First-principles data

RPBE-D3//r2SCAN+rVV10 predicts that RuCp2 adsorbed on bare Ge(100), with buckled dimers (p(2×2)) (non-dissociative adsorption, θ = 0.78 nm⁻²) (remark: the same calculation in r2SCAN+rVV10 missed its lab check; partly dissociated, with a bond stretched by over 18%) has a binding energy to the surface (negative if bound) of -0.79 eV. r2SCAN+rVV10 gives bis(N,N'-diisopropylacetamidinato)nickel adsorbed on α-cristobalite SiO2(101) with 4.9 single silanols per nm² (non-dissociative adsorption, θ = 0.61 nm⁻²) (remark: this method missed its lab check) a binding energy to the surface (negative if bound) of -1.43 eV. ωB97M-V//r2SCAN+rVV10 gives HNMe2 adsorbed on hydroxylated wurtzite ZnO(10-10), with 3.0 terminal OH, 3.0 bridging OH and 3.0 H2O per nm² (non-dissociative adsorption, θ = 0.75 nm⁻²) (remark: not checked against measurements) a binding energy to the surface (negative if bound) of -0.65 eV. ωB97M-V//r2SCAN+rVV10 gives PH<sub>3</sub> on fluorinated alpha-Al<sub>2</sub>O<sub>3</sub>(0001) with 15.3 bridge-bonded F per nm² (non-dissociative adsorption, θ = 0.73 nm⁻²) (remark: not checked against measurements) a binding energy to the surface (negative if bound) of -0.16 eV. r2SCAN+rVV10 predicts that atomic F adsorbed on aminated monoclinic HfO2(001), with 3.8 bridging NH2 and 3.8 bridging OH per nm² (coverage of 0.95 nm⁻²) (remark: not checked against measurements; the surface is metastable, as it has a lower form; a bond of the surface opens) has a binding energy to the surface (negative if bound) of -3.31 eV and an adsorption energy referenced to half a gas-phase F<sub>2</sub> molecule of -2.45 eV. r2SCAN+rVV10 predicts that MeOH adsorbed on Si(111), with one H on each top Si atom (coverage 0.87 per nm², intact) (remark: not checked against measurements) has a binding energy to the surface (negative if bound) of -0.19 eV. vdW-DF2 predicts that tricarbonyl(1,3-cyclohexadiene)ruthenium adsorbed on bare Ru(0001) (non-dissociative adsorption, θ = 0.99 nm⁻²) (remark: the same calculation in r2SCAN+rVV10 missed its lab check; at best metastable, as a reacted form is lower in r2SCAN+rVV10) has a binding energy to the surface (negative if bound) of -1.42 eV. RPBE//rev-vdW-DF2 predicts that BH<sub>3</sub>(ads) on Ir(111) (remark: the same calculation in rev-vdW-DF2 missed its lab check) has a ΔE<sub>ads</sub> (negative for stable adsorption) of -2.15 eV. HSE06-D3//r2SCAN+rVV10 predicts that HNEt2 adsorbed on a free monolayer of MoS2 (non-dissociative adsorption, θ = 0.72 nm⁻²) (remark: not checked against measurements) has a binding energy to the surface (negative if bound) of -0.59 eV. RPBE//rev-vdW-DF2 gives C<sub>6</sub>H<sub>6</sub>* on Si-terminated Mo<sub>3</sub>Si(110) (remark: the same calculation in rev-vdW-DF2 missed its lab check) a ΔE<sub>ads</sub> (negative for stable adsorption) of 0.25 eV and an E<sub>f</sub> (vs. CH<sub>4</sub>(g), H<sub>2</sub>(g)) of 7.25 eV. optB88-vdW//rev-vdW-DF2 predicts that Co(tmeda)Cl2 adsorbed on Co/Si-terminated CoSi(100) (tmeda: tetramethylethylenediamine) (remark: the same calculation in rev-vdW-DF2 missed its lab check) has a ΔE<sub>ads</sub> (negative for stable adsorption) of -3.66 eV and an energy of formation from Co(s), CH<sub>4</sub>(g), NH<sub>3</sub>(g), HCl(g) and H<sub>2</sub>(g) of 1.17 eV. ωB97M-V//r2SCAN+rVV10 predicts that TiCl<sub>4</sub> adsorbed on bare rutile-phase SnO<sub>2</sub>(110) (non-dissociative adsorption, θ = 0.78 nm⁻²) (remark: not checked against measurements; partly dissociated, with a bond stretched by over 18%; depends on the slab's thickness; at best metastable, as a reacted form is lower in r2SCAN+rVV10) has a binding energy to the surface (negative if bound) of -2.23 eV.